Computed values

Task: estimate the r2SCAN+rVV10 result for a surface O atom (bonded to H and 2 Hf; donating an H bond to O; 0.4 Å below the adsorbate-free surface's top heavy atom) beside reacted ClF3 (split into ClF (with no bond to the surface) and 2 × F (on Hf)) on aminated monoclinic HfO2(001) with 3.8 × 10¹⁴ cm⁻² bridging NH2 and 3.8 × 10¹⁴ cm⁻² bridging OH (θ = 0.95 nm⁻²) (remark: the surface is metastable, as it has a lower form; other products may be lower).
Answer: length of the O–H bond 0.97 Å, length of the shortest oxygen–hafnium bond 2.12 Å, length of the longest oxygen–hafnium bond 2.14 Å and H···acceptor distance of the hydrogen bond donated to O 1.78 Å